First-principles data

| Formula | Space group | Method | Result |
|---|---|---|---|
| NpAsTe | P21/m | r2SCAN+rVV10 | volume 26.0 Å³/atom |
| orthorhombic ZrBaSe$_{3}$ | #62 | r2SCAN+rVV10 | volume 28.1 Å³/atom |
| K2Al2O(OH)6 | Aea2 | DFT (r2SCAN) | nearest neighbours (O–H) 0.97 Å; nearest neighbours (Al–O) 1.72 Å; nearest neighbours (K–O) 2.72 Å |
| Zn5Ga4 | I4/mmm | DFT (r2SCAN) | absorption of a small sphere in water (400 to 700 nm) 4.1 μm²/μm³; absorption of a small sphere in water (700 to 1350 nm) 1.2 μm²/μm³ |